DFT results

orthorhombic Ti₂O₃F (Imm2, No. 44) / r2SCAN meta-GGA (remark: the magnetic order is undecided) / maximum local magnetic moment: 0.49 μ_B / saturation magnetisation μ_0M_s: 0.16 T / magnitude of the spin polarisation P at the Fermi energy: 100 % / energy of the lowest non-ferromagnetic order relative to the ferromagnetic state: 0.3 meV per magnetic atom
PtIrF8 (P21) / DFT (PBE) / volume per atom: 17.5 Å³/atom